DFT-HSE06 predicts that a neutral vacant Rh site (Va$_{Rh}$) (next to 12 Rh) in cubic YRh$_{7}$ (Fm-3m) (Y-rich case, periodic cell with 32 atoms) (remark: doubtful: it includes the strain energy of another functional's geometry) has an E$_{f}$ of 2.92 eV. SOGGA predicts that Fe10SnPb (C2/m) has a near-Fermi-level density of states (DOS, window half-width ≈ 0.4 eV) of 0.884 states/eV per atom, a spin polarization around the Fermi energy of -9.98 % and a max. atomic spin moment m$_{s}$ of 2.503 μB. DFT-r2SCAN gives a neutral vacant Al site (Va$_{Al}$) in orthorhombic In$_{2}$Al$_{2}$NP$_{3}$ (Pmm2) (cell size N$_{atoms}$ = 32) (remark: doubtful: the moment doesn't fit the electron count, so bands are partly filled on this k-mesh) a calculated largest gap near E$_{F}$ of 0.290 eV and a calculated E$_{LUMO}$ − E$_{HOMO}$ of 0.000 eV. PET-OMAD-S (machine-learned potential) gives tetragonal YRuSi (P4/nmm) (remark: without LO-TO splitting) a highest optical phonon frequency at Γ of 354 cm-1. DFT-HSE06 predicts that a (010) slab of Hf$_{3}$Pt$_{2}$PdZnIn$_{2}$ (film thickness ca. 13 Å, Miller–Bravais indices {10-10} in the hexagonal parent, Al substitution at the outermost In positions) has a near-Fermi-level density of states (DOS, window half-width ≈ 0.2 eV) of 0.446 states/eV per atom. HISS gives the (010) surface of FeBi2F8 (C2/m) (7.3 Å film) (remark: doubtful: it includes the strain energy of another functional's geometry) a surface energy per unit area of 0.40 J/m2. HSEsol gives a (110) slab of cubic MnRhTe (F-43m) (slab thickness = 10.7 Å) a vacuum work function of 4.61 eV. SevenNet-0 (machine-learned potential) predicts that tetragonal K$_{5}$PtAgO$_{2}$ (P4/mmm) has a volume per atom of 29.9 Å3/atom.